K3PtO2 (space group P42/mnm), (100)-oriented surface, 6.3-Å-thick slab
functional: DFT-PBE
γ_surf: 0.43 J m⁻²